Simulation summary

At the r2SCAN with HSE06 band edges level, antisite Cu on the Sc sublattice in 2H-copper scandium oxide (remark: further charges may be stable) shows a (-1/-2) double acceptor level above the valence band of 2.25 eV, a (-1/-2) double acceptor level below the conduction band of 1.41 eV, a (-2/-4) transition level above the valence band of 3.15 eV and a (-2/-4) transition level below the conduction band of 0.51 eV.
At the r2SCAN with HSE06 band edges level, a Ca interstitial in Ca3SeS2 (space group P-3m1) (remark: further charges may be stable) shows a (+2/+1) double donor level above the valence band of 2.92 eV, a (+2/+1) double donor level below the conduction band of 0.19 eV, a (+1/0) donor level above the valence band of 3.06 eV and a (+1/0) donor level below the conduction band of 0.05 eV.
According to r2SCAN with HSE06 band edges, Fe on Ga's site in beta-Ga2Se3 (space group Cc) (site 4a at 0.03 0.25 0.5) has a (0/-1) acceptor level above the valence band of 1.07 eV and a (0/-1) acceptor level below the conduction band of 1.04 eV.
According to r2SCAN with HSE06 band edges, a vacancy on the Si sublattice in BaSnSi3O9 (space group P-6c2) has a (+2/+1) double donor level above the valence band of 1.54 eV, a (+2/+1) double donor level below the conduction band of 4.25 eV, a (+1/0) donor level above the valence band of 1.66 eV, a (+1/0) donor level below the conduction band of 4.13 eV, a (0/-1) acceptor level above the valence band of 2.53 eV and a (0/-1) acceptor level below the conduction band of 3.27 eV.
According to HSE06, vanadium-site Mo in V2O3(SeO3)2 (space group P2_1/c) (4e site (0.04, 0.17, 0.43)) has a (+1/0) donor level above the valence band of 2.40 eV and a (+1/0) donor level below the conduction band of 0.90 eV.
According to r2SCAN with HSE06 band edges, O-site Cl in strontium zirconium oxide (Sr2Zr3O8) (space group C2/m) (site multiplicity 4, Wyckoff letter i, coordinates 0.4, 0, 0.55) (remark: further charges may be stable) has a (+1/0) donor level above the valence band of 4.71 eV and a (+1/0) donor level below the conduction band of 0.79 eV.
At the HSE06 level, interstitial Mo in MoO3 (space group Pna21) shows a (+6/+5) transition level above the valence band of 2.27 eV and a (+6/+5) transition level below the conduction band of 0.81 eV.
At the HSE06 level, antisite Sn on the Cd sublattice in ordered CdSn0.5Si0.5As2 (space group I-4) (Wyckoff position 2a (0, 0, 0)) shows a (+2/+1) double donor level above the valence band of 0.90 eV, a (+2/+1) double donor level below the conduction band of 0.02 eV, a (+1/0) donor level above the valence band of 0.91 eV and a (+1/0) donor level below the conduction band of 0.00 eV.
According to r2SCAN with HSE06 band edges, B-site Si in takedaite (calcium orthoborate) has a (+1/0) donor level above the valence band of 3.43 eV, a (+1/0) donor level below the conduction band of 3.32 eV, a (0/-1) acceptor level above the valence band of 3.75 eV and a (0/-1) acceptor level below the conduction band of 3.00 eV.
According to HSE06, Se-site N in orthorhombic silicon diselenide (remark: further charges may be stable) has a (+1/0) donor level above the valence band of 0.32 eV, a (+1/0) donor level below the conduction band of 2.38 eV, a (0/-1) acceptor level above the valence band of 0.71 eV and a (0/-1) acceptor level below the conduction band of 1.99 eV.
At the HSE06 level, C on O's site in La2SiO5 (space group P21/c) (site 4e at 0.29 0.07 0.37) shows a (+4/+3) transition level above the valence band of 2.66 eV, a (+4/+3) transition level below the conduction band of 3.57 eV, a (+3/+2) triple donor level above the valence band of 3.06 eV, a (+3/+2) triple donor level below the conduction band of 3.17 eV, a (-1/-2) double acceptor level above the valence band of 3.75 eV and a (-1/-2) double acceptor level below the conduction band of 2.48 eV.
At the HSE06 level, Al-site Ge neighboring N-site C in w-aluminum nitride shows a (+1/0) donor level above the valence band of 0.90 eV, a (+1/0) donor level below the conduction band of 4.70 eV, a (0/-2) transition level above the valence band of 5.41 eV and a (0/-2) transition level below the conduction band of 0.19 eV.
According to HSE06, Zn-site Al in zinc beryllium sulfide (ZnBe2S3) (space group Fdd2) has a (+1/-1) transition level above the valence band of 3.71 eV and a (+1/-1) transition level below the conduction band of 0.39 eV.
At the HSE06 level, Ba vacancy in NiAs-type BaO (space group P63/mmc) shows a (0/-2) transition level above the valence band of 0.59 eV and a (0/-2) transition level below the conduction band of 3.21 eV.
At the HSE06 level, a vacancy on the Ta sublattice in strontium rhodium tantalum oxide (Sr2RhTaO6) (space group I4/m) shows a (-4/-5) transition level above the valence band of 1.39 eV and a (-4/-5) transition level below the conduction band of 1.63 eV.
At the HSE06 level, Ga-site Zn in gallium(III) telluride (space group Cc) (Wyckoff position 4a (0, 0.09, 0)) shows a (0/-1) acceptor level above the valence band of 0.03 eV and a (0/-1) acceptor level below the conduction band of 1.32 eV.
According to HSE06, a vacancy on the O sublattice in orthorhombic perovskite lanthanum gallate (8d: 0.23, 0.54, 0.73) (remark: further charges may be stable) has a (+2/+1) double donor level above the valence band of 3.30 eV, a (+2/+1) double donor level below the conduction band of 2.12 eV, a (+1/0) donor level above the valence band of 3.41 eV, a (+1/0) donor level below the conduction band of 2.01 eV, a (0/-2) transition level above the valence band of 5.18 eV and a (0/-2) transition level below the conduction band of 0.24 eV.
At the r2SCAN with HSE06 band edges level, Si vacancy in Mg2Si2As3P (space group C2) (remark: further charges may be stable) shows a (-2/-3) triple acceptor level above the valence band of 1.80 eV and a (-2/-3) triple acceptor level below the conduction band of 0.04 eV.
According to r2SCAN with HSE06 band edges, interstitial Bi in Bi2Si2O7 (space group C2/m) (remark: further charges may be stable) has a (+3/+1) transition level above the valence band of 1.44 eV and a (+3/+1) transition level below the conduction band of 2.05 eV.
According to r2SCAN with HSE06 band edges, As-site Fe in cristobalite-type boron arsenate (remark: further charges may be stable) has a (+2/+1) double donor level above the valence band of 0.20 eV, a (+2/+1) double donor level below the conduction band of 6.66 eV, a (+1/0) donor level above the valence band of 2.08 eV, a (+1/0) donor level below the conduction band of 4.78 eV, a (0/-1) acceptor level above the valence band of 3.18 eV and a (0/-1) acceptor level below the conduction band of 3.68 eV.
At the PBE0 level, Hf-site Y neighboring Hf-site Ga in ordered Hf0.5Zr0.5O2 (space group Pc) (atomically ordered alloy) (remark: the host may rearrange around Ga_Hf–Y_Hf(0)) shows a (0/-1) acceptor level above the valence band of 1.40 eV.
According to r2SCAN with HSE06 band edges, Zn vacancy in Cu2ZnSiTe3S (space group Cm) (remark: further charges may be stable) has a (-1/-2) double acceptor level above the valence band of 0.15 eV and a (-1/-2) double acceptor level below the conduction band of 0.95 eV.
According to r2SCAN with HSE06 band edges, a vacancy on the Ga sublattice in calcium thiogallate (space group Fddd) (32h position, fractional coordinates 0.09, 0.3, 0.25) (remark: further charges may be stable) has a (+3/+1) transition level above the valence band of 0.64 eV, a (+3/+1) transition level below the conduction band of 3.31 eV, a (+1/-1) transition level above the valence band of 1.66 eV, a (+1/-1) transition level below the conduction band of 2.29 eV, a (-2/-3) triple acceptor level above the valence band of 2.23 eV and a (-2/-3) triple acceptor level below the conduction band of 1.72 eV.
At the DD-RSH-CAM level, antisite Zn on the Te sublattice in zinc beryllium telluride (ZnBe3Te4) (space group P-43m) shows a (-1/-2) double acceptor level above the valence band of 2.75 eV and a (-1/-2) double acceptor level below the conduction band of 0.25 eV.